GGA-PBE predicts that ordered Sn₀.₅Ge₀.₅BiSbTe₄ (P2) (remark: doubtful: the cell and its end members may not have kept one structure) has an energy of mixing from GeBiSbTe4 and SnBiSbTe4 in the P2 structure of 2.609 meV/atom.